DFT results

Formula	Functional	Interfacial energy per unit area (γ<sub>int</sub>) [J/m2]
LaSi on ZnTe(110)	r²SCAN	-1.07